Calculated properties

Q: What does PBEsol give for WZ AlAs?
A: The calculated density is 3.692 g/cm^3, the mean nearest-neighbour distance is 2.458 Å, the unit-cell edge length a is 4.009 Å, the unit cell dimension c is 6.587 Å and the average Al-site bond length (4 nearest neighbors) is 2.460 Å.
Experiment gives AlAs (zincblende, F-43m) a density of 3.76 g/cm³ (calculated from lattice parameter).

Task: estimate the PBEsol result for TiSiC$_2$ (space group P6$_3$mc).
Answer: computed E$_g$^dir 1.005 eV

Task: estimate the SevenNet-l3i5 (machine-learned potential) result for D022 MoAl$_3$.
Answer: heat of formation -0.4 eV atom⁻¹

Task: estimate the LDA result for an atomically thin sheet of HfSnSe$_2$Te$_2$.
Answer: density of states within about 0.2 eV of the Fermi energy 0.265 states/eV per atom

Task: estimate the MACE-MPA-0 (machine-learned potential) result for Pt4PdNi3Si8 (space group Pm).
Answer: bulk elastic modulus 163 GPa

Task: estimate the r2SCAN result for YAlSc$_8$Ga$_2$N$_{12}$ (space group C2/m).
Answer: average Al-site bond length (6 nearest neighbors) 2.130 Å

Q: What does PBEsol give for TaWMo$_2$C$_4$ (space group P-6m2) (under uniaxial strain of -3% in the [1-100] direction)?
A: The volume per atom is 12 Å³ per atom.

Q: What does PET-OMAD-S (machine-learned potential) give for ordered Si$_{0.25}$Ge$_{0.75}$ (space group P-4m2)?
A: The lowest ω$_{opt}$(Γ) (< 0 if imaginary) is 83.70 cm^-1.

Task: estimate the rigid-ion Morse (force field) result for Mg2ZnO3 (space group P-3m1) (-2% biaxial strain in the (0001) plane).
Answer: strain energy E$_s$ 8.908 meV/atom and mean biaxial stress (tension positive) -7.876 GPa

Task: estimate the LDA result for GeS$_2$ (space group Ibam) (in the unit cell of SiS$_2$) (remark: doubtful: it relaxed to a cell whose proportions differ from the given one's by over 8%).
Answer: lowest ω$_{opt}$(Γ) (< 0 if imaginary) 77.08 cm^-1

Task: estimate the SevenNet-l3i5 (machine-learned potential) result for RuNiSi$_4$ (space group R-3m).
Answer: heat of formation -0.4 eV atom⁻¹

Q: What does PBE+D3(BJ) give for AlBNP (space group P-6m2) (remark: doubtful)?
A: The static dielectric constant κ is 16.